First-principles data

r2SCAN+rVV10//rev-vdW-DF2 gives the reaction Hf(N(CH3)2)2Cp(NH)* → Hf(N(CH3)2)2(Cp)* + NH* on Hf/N-terminated HfN(100) (remark: this method puts whole depositions too far uphill) a reaction energy (each species adsorbed separately) of 1.53 eV.
r2SCAN+rVV10//rev-vdW-DF2 gives the reaction Al(N(CH3)2)2(MeCp)* → Al(N(CH3)2)2* + (MeCp)* on Al-terminated D023-ZrAl3(110) (remark: this method puts whole depositions too far uphill) a reaction energy (each species adsorbed separately) of -0.23 eV.
RPBE//rev-vdW-DF2 predicts that the decomposition of surface-bound H2O to surface-bound OH and H on Ir(211) with 9.1 coadsorbed O atoms per nm² (1.09 nm² surface supercell) (remark: not checked against measurements; the layer rearranges into a lower form than its reference; the layer rearranges into a higher form than its reference, and a lower one may exist; the layer has a lower arrangement that the search missed; the search may have missed a lower arrangement of the layer) has a reaction energy (each species adsorbed separately) of 0.77 eV.
optB88-vdW//rev-vdW-DF2 predicts that the elementary step CH3CCH* → CH2CCH* + H* at the Al/Ru-terminated (110) surface of RuAl (remark: not checked against measurements) has a reaction energy (each species adsorbed separately) of 0.38 eV.
RPBE//r2SCAN+rVV10 predicts that the etch step *RuO + *F → RuOF(g) (the Ru is an adatom, and takes F from the terrace) on Ru(10-10) with its terrace covered by 4.4 F per nm² (surface unit cell of 0.92 nm²) (remark: not checked against measurements; its electronic state is in doubt; r2SCAN+rVV10's magnetism here may be an artefact; the open-shell product is less sure) has a reaction energy (to the separated products) of 4.01 eV, a desorption energy of the gaseous product of 3.91 eV and a desorption energy of the gaseous product (from its lowest adsorbed form found) of 4.60 eV.
RPBE//rev-vdW-DF2 gives dissociation of adsorbed Al(C2H5)3I into adsorbed Al(C2H5)2I and C2H5 on Al/Cu-terminated η2-CuAl(001) (axis setting b < c < a) (remark: this method puts whole depositions too far uphill) a reaction energy (each species adsorbed separately) of -0.62 eV.
RPBE//rev-vdW-DF2 gives the dissociation of adsorbed BHI2 into adsorbed BHI and I on Mo(110) (remark: not checked against measurements) a reaction energy (each species adsorbed separately) of -3.17 eV.
RPBE//rev-vdW-DF2 gives the dissociation of CHCHC* into CCHC* and H* on the Si-terminated HfSi(210) surface (lattice parameters b < c < a) (remark: not checked against measurements) a reaction energy (each species adsorbed separately) of 0.65 eV.
RPBE//r2SCAN+rVV10 gives the reaction SiF4(g) → SiF3* + F* (dissociative adsorption) at two neighbouring top atoms (bare Si and bare Si) on otherwise H-covered 4H-SiC(0001) (0.98 nm² cell) (remark: not checked against measurements; its electronic state is in doubt) a reaction energy (from the separated reactants to the product) of -2.11 eV.
PBE0-D3(BJ) on r2SCAN+rVV10 geometries predicts that the reaction Si-O + HBr → Si-Br + H-O of one molecule with one Si-O bond in amorphous phase of HfSiO4 (one typical bond, r = 1.6 Å, θ(Si–O–Si) = 131°, nearest neighbors of attacked Si: 4 O, of leaving O: 2 Si) (remark: the same calculation in r2SCAN+rVV10 missed its lab check on reaction energies; a learned potential made the glass; the search is unsure in glasses with a metal; the molecule splits at another bond first; the attacked bond doesn't fully break) has a reaction energy (from the free gas and the empty glass, negative if favourable) of 1.52 eV.
rev-vdW-DF2//r2SCAN+rVV10 gives the etch step *TaO + *Cl → TaOCl(g) (the Ta is an adatom, and takes Cl from the terrace) on Ta(110) with its terrace covered by 4.9 Cl per nm² (surface unit cell of 1.23 nm²) (remark: not checked against measurements; its electronic state is in doubt; other bonds change too; the open-shell product is less sure) a reaction energy (to the separated products) of 5.32 eV, a desorption energy of the gaseous product of 5.39 eV and a desorption energy of the gaseous product (from its lowest adsorbed form found) of 5.55 eV.
PBE0-D3(BJ) on r2SCAN+rVV10 geometries gives the reaction Hf-O + NH3 → Hf-NH2 + H-O of one molecule with one Hf-O bond in amorphous HfAl2O5 (at one 1.95 Å bond picked for a low transition state, with the attacked Hf bonded to 6 O, and the leaving O to 1 Al and 1 Hf at an angle of 161° to the bond) (remark: the same calculation in r2SCAN+rVV10 missed its lab check on reaction energies; a learned potential made the glass; other bonds change too; the search is unsure in glasses with a metal; the attacked bond doesn't fully break; includes a lasting rearrangement of the glass) a reaction energy (from the free gas and the empty glass, negative if favourable) of 0.17 eV.